compound & space group & case & functional & remark & work function [eV] \\
\hline
intermetallic TiTaSn(001) & No. 139 & 14.6 Å thick & rVV10 & - & 4.22 \\
intermetallic NiBi3(010) & No. 62 & 8.2 Å thick & PBEsol & - & 4.17 \\
intermetallic VMo2(001) & No. 63 & 13.0 Å thick & r2SCAN & - & 4.56 \\
Nb2Ru3Al & P4/mmm & (110) surface, 8.8 Å film & HSE06 & - & 4.50 \\
intermetallic PdAuBi6(11-20) & No. 148 & 3.5 Å thick & HISS & - & 4.70 \\
Ir5InAl4 & P4/mmm & (110) surface, 8.4 Å film & optPBE-vdW & - & 5.11 \\
vanadium(II) oxide(001) & No. 129 & 13.4 Å thick & PBEsol & - & 2.89 \\
intermetallic Hf3ZnGa3(100) & No. 12 & 9.5 Å thick & r²SCAN+SOC & - & 4.01 \\
scandium hafnium nitride (Sc2Hf3N4) & No. 164 & (10-10) surface plane, 8.3 Å thick & r2SCAN & - & 3.77 \\
Zr8N3O2 & C2/m & (110) surface, 16.5 Å film & r²SCAN+D3(BJ)-ATM & - & 3.02 \\
NbAuAl & P-6m2 & (11-20) surface, 10.9 Å film & r2SCAN & doubtful: the smearing may have much effect on the result & 4.63 \\
Ti3Ir & Immm & (010) surface, 8.8 Å film & LDA & - & 3.98 \\